According to learned potential, on a structure that it relaxed and DFT didn't, a tetragonal HoNiBi₂(001) slab (P4/nmm, No. 129) has an E_ads(C) from an ML potential on its own relaxed geometry without DFT relaxation of 3.62 eV, a ML-potential ΔE_ads(CH₃) on the ML-relaxed, not DFT-relaxed, structure of 0.62 eV and a C adsorption energy minus CH₃ adsorption energy from a machine-learned potential (geometry optimised with that potential, not DFT) of 2.99 eV.

According to learned potential, on a structure that it relaxed and DFT didn't, a tetragonal YRh₂Ge₂(001) slab (I4/mmm, No. 139) has an E_ads(C) from an ML potential on its own relaxed geometry without DFT relaxation of 3.01 eV, a ML-potential ΔE_ads(CH₃) on the ML-relaxed, not DFT-relaxed, structure of 0.42 eV and a C adsorption energy minus CH₃ adsorption energy from a machine-learned potential (geometry optimised with that potential, not DFT) of 2.59 eV.

At the learned potential, on a structure that it relaxed and DFT didn't level, an orthorhombic LaPdIn₂(010) slab (Cmcm, No. 63) shows an E_ads(C) from an ML potential on its own relaxed geometry without DFT relaxation of 2.91 eV, a ML-potential ΔE_ads(CH₃) on the ML-relaxed, not DFT-relaxed, structure of 0.71 eV and a C adsorption energy minus CH₃ adsorption energy from a machine-learned potential (geometry optimised with that potential, not DFT) of 2.20 eV.

According to learned potential, on a structure that it relaxed and DFT didn't, a trigonal PdPtSb₂(11-20) slab (P-3m1, No. 164) has an E_ads(C) from an ML potential on its own relaxed geometry without DFT relaxation of 4.10 eV, a ML-potential ΔE_ads(CH₃) on the ML-relaxed, not DFT-relaxed, structure of 0.71 eV and a C adsorption energy minus CH₃ adsorption energy from a machine-learned potential (geometry optimised with that potential, not DFT) of 3.38 eV.

According to learned potential, on a structure that it relaxed and DFT didn't, a monoclinic RhPdSb₂(011) slab (P2₁/m, No. 11) has an E_ads(C) from an ML potential on its own relaxed geometry without DFT relaxation of 4.08 eV, a ML-potential ΔE_ads(CH₃) on the ML-relaxed, not DFT-relaxed, structure of 0.80 eV and a C adsorption energy minus CH₃ adsorption energy from a machine-learned potential (geometry optimised with that potential, not DFT) of 3.28 eV.

According to learned potential, on a structure that it relaxed and DFT didn't, the (001) surface of SmNiBi2 (P4/nmm) has an E_ads(C) from an ML potential on its own relaxed geometry without DFT relaxation of 3.76 eV, a ML-potential ΔE_ads(CH₃) on the ML-relaxed, not DFT-relaxed, structure of 0.82 eV and a C adsorption energy minus CH₃ adsorption energy from a machine-learned potential (geometry optimised with that potential, not DFT) of 2.94 eV.

At the learned potential, on a structure that it relaxed and DFT didn't level, a cubic RhPdAl₂(110) slab (Fm-3m, No. 225) shows an E_ads(C) from an ML potential on its own relaxed geometry without DFT relaxation of 3.19 eV, a ML-potential ΔE_ads(CH₃) on the ML-relaxed, not DFT-relaxed, structure of 0.89 eV and a C adsorption energy minus CH₃ adsorption energy from a machine-learned potential (geometry optimised with that potential, not DFT) of 2.30 eV.

At the learned potential, on a structure that it relaxed and DFT didn't level, a L12 TiPd₃(111) slab shows an E_ads(C) from an ML potential on its own relaxed geometry without DFT relaxation of 3.45 eV, a ML-potential ΔE_ads(CH₃) on the ML-relaxed, not DFT-relaxed, structure of 0.43 eV and a C adsorption energy minus CH₃ adsorption energy from a machine-learned potential (geometry optimised with that potential, not DFT) of 3.02 eV.